scheelite-type CaMoO4 (I41/a), at 300 K | DFT-r2SCAN | 100 × F_cubic/F_harmonic at classical thermal displacements: 14 | 4ph percentage of the scattering rate of heat-carrying modes: 6 | tunnelling contribution as a percentage of thermal conductivity: 11
AcCl₃ (P6₃/m), at 300 K | r2SCAN+rVV10 | lattice contribution to the thermal conductivity: 2.7 W m-1 K-1 | isotopically pure lattice thermal conductivity: 2.7 W m-1 K-1 | lattice thermal conductivity κL for 100 nm grains: 1.8 W m-1 K-1 | lattice contribution to the thermal diffusivity: 1.9 mm²/s | CV: 1.38 MJ/(m³ K) | Cv-weighted anharmonic phonon linewidth as % of frequency: 2.0
SnSc₃O (P4/mbm) | DFT-r2SCAN | rms displacement of Sc along c at 298 K: 0.085 Å | root-mean-square displacement of scandium perpendicular to the c axis at 298 K: 0.084 Å | rms displacement of Sn along c at 298 K: 0.087 Å | root-mean-square displacement of tin perpendicular to the c axis at 298 K: 0.088 Å | rms displacement of O along c at 298 K: 0.093 Å | root-mean-square displacement of oxygen perpendicular to the c axis at 298 K: 0.078 Å
La2Pt2O5 (P42/m) | DFT-r2SCAN | highest polar longitudinal optical phonon frequency: 611 cm⁻¹